We ran optB88-vdW//rev-vdW-DF2 on Co(0001) with adsorbed cyclo-CH2CH2CH2CH2CH2CH2 (remark: the same calculation in rev-vdW-DF2 missed its lab check) and found that its binding energy to the surface (negative if bound) is -0.69 eV and its E_form using CH4 gas and H2 gas as references is 3.13 eV.